DFT results

Co2Br5Cl (Amm2) / rev-vdW-DF2 / excess enthalpy over a mechanical mixture of P63/mcm CoCl3 and P63/mcm CoBr3 0.118 meV/atom